r2SCAN+U run on Np2CdTl3O9 in P-3m1 finished: absolute value of the spin moment μ_S at the Np site (SOC included) = 0.99 μ_B
r2SCAN+rVV10 run on RbHg2RuBr8 in P-1 finished: absolute value of the spin moment μ_S at the Ru site (SOC included) = 0.74 μ_B, total spin moment M_spin with spin–orbit coupling (SOC) = 0.99 μB per formula unit
r²SCAN run on CrTaP in P4/nmm finished: absolute value of the spin moment μ_S at the Cr site (SOC included) = 1.52 μ_B
r2SCAN+rVV10 run on Pu2ScRb3S6 in C2/m finished: absolute value of the spin moment μ_S at the Pu site (SOC included) = 4.54 μ_B
r²SCAN run on CuU3O10 in P-1 finished: absolute value of the spin moment μ_S at the Cu site (SOC included) = 0.67 μ_B
r2SCAN+rVV10 run on Ba2MgNpS5 in Cmc21 finished: absolute value of the spin moment μ_S at the Np site (SOC included) = 2.74 μ_B
r2SCAN+U+rVV10 run on RbMnI2Br in I4cm finished: absolute value of the spin moment μ_S at the Mn site (SOC included) = 4.42 μ_B
r²SCAN run on IrNb2Ti in P42/mmc finished: absolute value of the spin moment μ_S at the Ti site (SOC included) = 0.35 μ_B
r²SCAN run on Fe5NiPt2 in Pbam finished: absolute value of the spin moment μ_S at the Fe site (SOC included) = 3.10 μ_B, absolute value of the spin moment μ_S at the Ni site (SOC included) = 0.81 μ_B, absolute value of the spin moment μ_S at the Pt site (SOC included) = 0.38 μ_B, total spin moment M_spin with spin–orbit coupling (SOC) = 16.35 μB per formula unit
r²SCAN run on Fr3PtO4 in I4/mmm finished: absolute value of the spin moment μ_S at the Pt site (SOC included) = 0.80 μ_B, absolute value of the spin moment μ_S at the O site (SOC included) = 0.38 μ_B
r²SCAN run on Ga2Pt2NiMnTi2 in P-4m2 finished: absolute value of the spin moment μ_S at the Mn site (SOC included) = 3.41 μ_B, absolute value of the spin moment μ_S at the Ni site (SOC included) = 0.42 μ_B, total spin moment M_spin with spin–orbit coupling (SOC) = 0.58 μB per formula unit
r2SCAN+rVV10 run on FrAmTe4 in P4/nbm finished: absolute value of the spin moment μ_S at the Am site (SOC included) = 6.14 μ_B
r²SCAN run on MnYbGe in Pnma finished: absolute value of the spin moment μ_S at the Mn site (SOC included) = 3.88 μ_B
r²SCAN run on Am4LaN5 in I4/m finished: absolute value of the spin moment μ_S at the Am site (SOC included) = 5.25 μ_B, absolute value of the spin moment μ_S at the N site (SOC included) = 0.28 μ_B, total spin moment M_spin with spin–orbit coupling (SOC) = 23.34 μB per formula unit
r2SCAN+U run on OsNiHgO6 in P312 finished: absolute value of the spin moment μ_S at the Ni site (SOC included) = 1.59 μ_B
r2SCAN+rVV10 run on PaBr4 (protactinium tetrabromide) in I41/amd finished: absolute value of the spin moment μ_S at the Pa site (SOC included) = 0.88 μ_B
r2SCAN+rVV10 run on PuPaNaS4 in Imma finished: absolute value of the spin moment μ_S at the Pa site (SOC included) = 0.83 μ_B, absolute value of the spin moment μ_S at the Pu site (SOC included) = 4.55 μ_B, total spin moment M_spin with spin–orbit coupling (SOC) = 5.78 μB per formula unit
r²SCAN run on Au4MnZr in P4/mmm finished: absolute value of the spin moment μ_S at the Zr site (SOC included) = 0.19 μ_B, absolute value of the spin moment μ_S at the Mn site (SOC included) = 4.24 μ_B, total spin moment M_spin with spin–orbit coupling (SOC) = 3.97 μB per formula unit
r²SCAN run on Am2KF8 in C2/m finished: absolute value of the spin moment μ_S at the Am site (SOC included) = 4.82 μ_B, total spin moment M_spin with spin–orbit coupling (SOC) = 10.64 μB per formula unit
r2SCAN+rVV10 run on Ba6AgI5 in C2/m finished: absolute value of the spin moment μ_S at the Ag site (SOC included) = 0.17 μ_B
r²SCAN run on CoYSb2 in P4/nmm finished: absolute value of the spin moment μ_S at the Co site (SOC included) = 1.31 μ_B
r2SCAN+rVV10 run on AuBa6Se2I3 in C2/m finished: absolute value of the spin moment μ_S at the Au site (SOC included) = 0.19 μ_B
r²SCAN run on Mn4ZrHf in R3m finished: absolute value of the spin moment μ_S at the Hf site (SOC included) = 0.49 μ_B, absolute value of the spin moment μ_S at the Zr site (SOC included) = 0.58 μ_B, absolute value of the spin moment μ_S at the Mn site (SOC included) = 3.05 μ_B, total spin moment M_spin with spin–orbit coupling (SOC) = 4.35 μB per formula unit
r2SCAN+U run on Bi6FeP2O14F2 in C2/c finished: absolute value of the spin moment μ_S at the Fe site (SOC included) = 3.33 μ_B